First-principles data

compound; system; functional; Al–Sb(leaving group) distance [Å]
intermediate (IM) on the aqueous-phase pathway for Al–Sb bond breaking by H₃PO₄ in the AlCl₂(H₂O)-SbH₂ cluster model of AlSb; "3 further explicit waters, etchant at 1 mol/L, a path on which the metal first binds the new group; at this point: with the bond whole and a new group other than water on the metal"; B3LYP-D4/C-PCM; 2.650